Simulation summary

compound; system; functional; remark; ⁷³Ge principal hyperfine coupling constant of smallest magnitude [MHz]; ⁷³Ge hyperfine principal value A2 (ordered by magnitude) [MHz]; largest-magnitude principal value of the ⁷³Ge hyperfine tensor [MHz]
Ge; iron interstitial defect (Fe_i), at the measured lattice, charge +1, spin 3/2, about C3v symmetry, nucleus: Ge with 4 Ge at 2.43 to 2.49 Å and 1 Fe at 2.57 Å, 2.57 Å from the atom with the most spin; hybrid DFT (HSE06); the isotropic part lacks core polarization; 0.54; 0.54; 1.82